Calculated properties

At the PBEsol level, the neutral N vacancy (site 1 of 3) in N₃Nb₂Zr (P6̄m2, #187) (48-atom cell, μ_i = μ_i(pure element)) shows a defect formation energy of 3.39 eV.
According to optPBE-vdW, a neutral Pd-on-V antisite in VPd2NiGe2 (P-4m2) (24-atom cell, from the pure elements) (remark: doubtful: it includes the strain energy of another functional's geometry) has a defect formation energy of -1.17 eV.
According to HSE06, a neutral C vacancy (site 5 of 6) in Nb3WV2C6 (Pm) (24-atom cell, from the pure elements) (remark: doubtful: it includes the strain energy of another functional's geometry) has a defect formation energy of -0.60 eV.
According to PET-OMat-S (machine-learned potential), a neutral Mo-on-Te antisite (site 3 of 4) in Mo3VTe8 (Imm2) (24-atom cell, from the pure elements) (remark: doubtful: it includes the strain energy of another functional's geometry) has a defect formation energy of 4.02 eV.
According to r²SCAN, a neutral P vacancy (site 4 of 8) in Ga7AlP8 (Cm) (32-atom cell, from the pure elements) has a defect formation energy of 2.74 eV.
At the PBEsol level, a neutral Y-on-Sc antisite in YScO2 (R-3m) (28-atom cell, from the pure elements) shows a defect formation energy of 0.15 eV.
At the PET-OMat-S (machine-learned potential) level, a neutral H interstitial defect in SiTi₂ (P31m, #157) (27-atom cell, Si-rich growth conditions) shows a defect formation energy of -0.39 eV.
At the WC level, neutral antisite Bi on the Ag sublattice in Ag₄BiIn (F4̄3m, #216) (24-atom cell, μ_i = μ_i(pure element)) (remark: doubtful: it includes the strain energy of another functional's geometry) shows a defect formation energy of 0.55 eV.
At the MACE-MPA-0 (machine-learned potential) level, neutral antisite Ru on the Y sublattice in Ga₅RuY (P4/mmm, #123) (28-atom cell, μ_i = μ_i(pure element)) shows a defect formation energy of 3.63 eV.
According to r²SCAN, the neutral Te vacancy (site 3 of 7) in Cd₂Hg₃Te₇Zn₂ (Cm, #8) (42-atom cell, μ_i = μ_i(pure element)) has a defect formation energy of 1.82 eV.
According to SevenNet-0 (machine-learned potential), neutral antisite As on the P sublattice (site 3 of 3) in Al₇As₄P₃ (P1, #1) (28-atom cell, μ_i = μ_i(pure element)) has a defect formation energy of 0.32 eV.
At the r²SCAN+SOC level, the neutral Mg vacancy (next to 3 Ag, 1 Ga and 10 Mg) in Ag₂GaMg₆ (P3̄m1, #164) (36-atom cell, μ_i = μ_i(pure element)) (remark: doubtful: it includes the strain energy of another functional's geometry) shows a defect formation energy of 0.45 eV.
According to N12, the neutral In vacancy in InMgPdTi (P4mm, #99) (32-atom cell, μ_i = μ_i(pure element)) (remark: doubtful: it includes the strain energy of another functional's geometry) has a defect formation energy of 1.94 eV.
At the HSE06 level, neutral antisite Al on the Ru sublattice in Al₄LaPd₂Ru (R3̄m, #166) (32-atom cell, μ_i = μ_i(pure element)) (remark: doubtful: it includes the strain energy of another functional's geometry) shows a defect formation energy of 2.19 eV.
According to PBEsol, the neutral Si vacancy (4-fold site) in InLa₂Pt₄Si₃ (P4̄m2, #115) (30-atom cell, μ_i = μ_i(pure element)) has a defect formation energy of 1.75 eV.
According to PET-OMAD-S (machine-learned potential), the neutral Si vacancy (9-fold site) in Cu₄Hf₃Si₄ (C2/m, #12) (33-atom cell, μ_i = μ_i(pure element)) has a defect formation energy of 2.48 eV.
At the MACE-MPA-0 (machine-learned potential) level, neutral antisite Pd on the Sb sublattice (site 2 of 2) in InPd₁₂Sb₃ (P4/mmm, #123) (32-atom cell, μ_i = μ_i(pure element)) shows a defect formation energy of 0.94 eV.
At the HSE06 level, the neutral Au vacancy in AuCMn₂ (P6₃/mmc, #194) (32-atom cell, μ_i = μ_i(pure element)) (remark: doubtful: it includes the strain energy of another functional's geometry) shows a defect formation energy of 1.16 eV.
According to PET-OMat-S (machine-learned potential), a neutral C interstitial defect in Au₆Pd₇Sn₃ (P4/mmm, #123) (32-atom cell, μ_i = μ_i(pure element)) (remark: doubtful: the cell's symmetry or starting geometry may have kept it from a lower structure) has a defect formation energy of 4.00 eV.
According to r²SCAN, a neutral C interstitial defect in La₃ScSn₁₂ (P4/mmm, #123) (32-atom cell, μ_i = μ_i(pure element)) has a defect formation energy of 2.12 eV.
According to PET-OMat-S (machine-learned potential), the neutral H vacancy in HC₂N₃ (Cmc2₁, #36) (48-atom cell, μ_i = μ_i(pure element)) has a defect formation energy of 1.82 eV.
At the PBEsol level, a neutral Cu vacancy in Pt3Cu2 (R-3m) (35-atom cell, Cu-rich) shows a defect formation energy of 1.36 eV.
According to PBEsol, the neutral Si vacancy (next to 5 Si, 1 Ti and 4 V) in Si₆TiV₂ (C222, #21) (36-atom cell, μ_i = μ_i(pure element)) has a defect formation energy of 3.00 eV.
At the r²SCAN+SOC level, a neutral C interstitial defect in B₆HfSc₂ (P6/mmm, #191) (27-atom cell, μ_i = μ_i(pure element)) (remark: doubtful: it includes the strain energy of another functional's geometry) shows a defect formation energy of 3.46 eV.